With rigid-ion Morse (force field), we obtain for Ba2ZrSnO6 (space group P4/mmm) (-1.2% biaxial strain in the (001) plane) a total energy per atom referenced to zero strain of 4.933 meV per atom and a mean in-plane stress σ∥ (positive = tensile) of -4.685 GPa.
Calculations on trigonal CoNiPd (space group P3m1) (biaxially strained by -1% in the (11-20) plane) with EAM (force field) yield a total energy per atom referenced to zero strain of 2.085 meV per atom and a mean in-plane stress σ∥ (positive = tensile) of -2.680 GPa.
Calculations on Ge2Sc2Te5 (space group P-3m1) (+1.2% biaxial strain in the (0001) plane) with rVV10 yield a total energy per atom referenced to zero strain of 2.091 meV per atom and a mean in-plane stress σ∥ (positive = tensile) of 0.923 GPa.
With vdW-DF-cx, we obtain for WS2 (space group P63/mmc) (-2% biaxial strain in the (0001) plane) a total energy per atom referenced to zero strain of 13.90 meV per atom and a mean in-plane stress σ∥ (positive = tensile) of -6.482 GPa.
With MACE-MPA-0 (machine-learned potential), we obtain for monoclinic ordered W0.75Mo0.25Si2 (space group P2/m) (under biaxial strain of -3.6% in the (010) plane, other dimensions fixed) a total energy per atom referenced to zero strain of 91.48 meV per atom and a mean in-plane stress σ∥ (positive = tensile) of -32.52 GPa.
With DFT-PBE, we obtain for orthorhombic bismuth metasilicate (space group Cmc21) (+2.4% shear deformation between [001] and [100]) a total energy per atom referenced to zero strain of 1.078 meV per atom and a tangential stress of 0.983 GPa.
Calculations on Ru7Ni3 (space group Amm2) (+0.8% biaxial strain in the (100) plane) with PET-OMat-S (machine-learned potential) yield a total energy per atom referenced to zero strain of 2.637 meV per atom and a mean in-plane stress σ∥ (positive = tensile) of 4.003 GPa.
With DFT-PBEsol, we obtain for Co3NiSi8 (space group Pmmm) (+2% biaxial strain in the (001) plane) a total energy per atom referenced to zero strain of 9.896 meV per atom and a mean in-plane stress σ∥ (positive = tensile) of 5.955 GPa.
Calculations on tetragonal Ga3Rb (space group I-4m2) (biaxially strained by +2.4% in the (100) plane) with SevenNet-0+D3(BJ) (machine-learned potential) yield a total energy per atom referenced to zero strain of 3.918 meV per atom and a mean in-plane stress σ∥ (positive = tensile) of 1.027 GPa.
With PET-MAD-S 1.6 (machine-learned potential), we obtain for tetragonal Hf3NbO8 (space group P-4m2) (biaxially strained by -1.6% in the (110) plane) a total energy per atom referenced to zero strain of 8.462 meV per atom and a mean in-plane stress σ∥ (positive = tensile) of -7.968 GPa.
Calculations on rhombohedral ordered Al0.5Ga1.5O3 (space group R3) (under biaxial strain of +1.6% in the (10-10) plane, other dimensions fixed) with DFT-PBEsol yield a total energy per atom referenced to zero strain of 6.946 meV per atom and a mean in-plane stress σ∥ (positive = tensile) of 7.593 GPa.
Calculations on zinc telluride (ZnTe) (biaxially strained by -1.2% in the (001) plane) with SevenNet-0 (machine-learned potential) yield a total energy per atom referenced to zero strain of 1.229 meV per atom and a mean in-plane stress σ∥ (positive = tensile) of -0.558 GPa.
With CHGNet 0.3.0 (machine-learned potential), we obtain for rhombohedral lanthanum zinc titanate (La2ZnTiO6) (space group R-3) (biaxially strained by -3% in the (0001) plane) a total energy per atom referenced to zero strain of 18.68 meV per atom and a mean in-plane stress σ∥ (positive = tensile) of -8.358 GPa.
With MACE-MPA-0 (machine-learned potential), we obtain for trigonal Ge13Pb3 (space group P3m1) (+1.5% shear deformation between [1-100] and [0001]) a total energy per atom referenced to zero strain of 0.384 meV per atom and a tangential stress of 0.309 GPa.
Calculations on cubic perovskite strontium titanate (-1.5% uniaxial strain parallel to [111]) with DFT (LDA) yield a total energy per atom referenced to zero strain of 2.589 meV per atom and an axial stress under uniaxial loading (tensile positive) of -4.565 GPa.
With DFT-PBE, we obtain for cubic cesium hexachlorogermanate (Cs2GeCl6) (space group Fm-3m) (biaxially strained by -1.5% in the (001) plane) a total energy per atom referenced to zero strain of 0.841 meV per atom and a mean in-plane stress σ∥ (positive = tensile) of -0.277 GPa.